Simulation summary

formula & symmetry & system & theory & result \\
\hline
Sr$_{2}$CrNbO$_{6}$ & No. 12 & spins ferromagnetic & r2SCAN & net magnetic moment 0.30 μB/atom \\
AuLi$_{2}$ & No. 141 & - & r2SCAN & formation energy -0.45 eV/atom \\